Computed values

Within GFN1-xTB (tight binding), ordered In$_{0.5}$Ga$_{0.5}$N in Cm is found to have a mixing enthalpy with respect to P63mc InN and P63mc GaN of -55.49 meV atom⁻¹.

Within DFT-LDA, ordered In$_{0.75}$Ga$_{0.25}$N in Cm (remark: doubtful: it includes the strain energy of another functional's geometry) is found to have a mixing enthalpy with respect to P63mc InN and P63mc GaN of 43.89 meV atom⁻¹.

Within HSE06 hybrid DFT, ordered In$_{0.25}$Ga$_{0.75}$N in Cm (remark: doubtful: it includes the strain energy of another functional's geometry) is found to have a mixing enthalpy with respect to P63mc InN and P63mc GaN of 54.75 meV atom⁻¹.